Simulation summary

Task: estimate the DFT-HSE06 result for GaAl4N2As3 (space group I-4m2).
Answer: lowest optical phonon frequency at Γ (imaginary shown as negative) 69.72 cm⁻¹